Computed values

CdZn7S6Te2 (P3m1) by HSE06@PBE → theoretical E_g^dir 0.994 eV